Simulation summary

compound	space group	theory	E_form [eV per atom]	lab value
CuPPtS₂	Cmc2₁	r2SCAN	-0.55	-
BaGa₂Ge₂O₈	C2/c	r2SCAN	-2.20	-
Zn3Al2Te6	R3	r2SCAN+rVV10	-0.53	-
La3Si3F2	Amm2	r2SCAN+rVV10	-2.03	-
LiMgPt	F-43m	PBE	-0.42	-
CaSnSr	P4/nmm	r2SCAN+rVV10	-0.76	-
Ca₂F₂S	P3̄m1	r2SCAN	-3.50	-
Na3LiPb	R3m	r2SCAN+rVV10	-0.19	-
OsRe₂SiV₂	P3̄m1	r2SCAN	-0.43	-
Br₃NdO₃Y₂	P4/nmm	r2SCAN	-3.20	-
IrPS	Pca21	r2SCAN	-0.89	-
GeLaPt	I4₁md	r2SCAN	-1.21	-
GaBF4	Pbcn	r2SCAN+rVV10	-2.63	-
Ba₂GeO₆Si	Cm	r2SCAN+rVV10	-2.89	-
Rh₂YZn₃	Cmmm	r2SCAN	-0.57	-
AlBr₆Hg₂Na	P1	r2SCAN+rVV10	-1.04	-
CGe₃Zr₅	P6₃/mcm	r2SCAN	-0.96	-
AsLiO₅Th₃	R3̄m	r2SCAN	-2.74	-
Nb₂TcTi₂	C2/m	PBEsol	-0.18	-
Lu₂NiSn₆	Cmmm	r2SCAN	-0.39	-
WS4	C2	r2SCAN+D4	-0.51	-
Ir₃Y₄	I4̄3d	PBE	-0.71	-
YAlTe3	R3m	optB86b-vdW	-0.90	-
Ba2LaN2H	P-3m1	HSE06	-0.78	-
strontium disulfide (SrS₂)	C2/c	r2SCAN	-1.62	-
Ba3SiO	Pm-3m	r2SCAN	-1.36	-
Fe₂PtRh	I4/mmm	r2SCAN	-0.28	-
cesium triborate (CsB₃O₅)	P4₁	r2SCAN	-2.57	-
NaZn2ScO4	R-3m	HSE06	-2.24	-
F₁₀Hg₃O₄STa₂	Fdd2	r2SCAN+rVV10	-2.50	-
B1 lanthanum monosulfide	-	r2SCAN+rVV10	-2.47	formation enthalpy = -456 kJ/mol (298 K)
CsInSn₂Te₆	P1	r2SCAN	-0.50	-